Calculations on an O atom (bonded to 2 In, 1 Ga and 1 Zn; 3.44 Å from the defect) at interstitial H (charge +1; as a hydroxyl; nearest metals Ga at 2.3 Å, Zn at 2.6 Å, In at 2.8 Å, In at 2.9 Å and In at 3.0 Å) in amorphous InGaZnO4 (a-InGaZnO4) with r²SCAN (remark: such values missed their lab check; a learned potential made the glass; includes a lasting rearrangement of the glass; the sign means little, as η is near 1) yield a ¹⁷O quadrupolar coupling constant C_Q of 3.14 MHz and an asymmetry parameter η of the electric field gradient tensor of 0.91.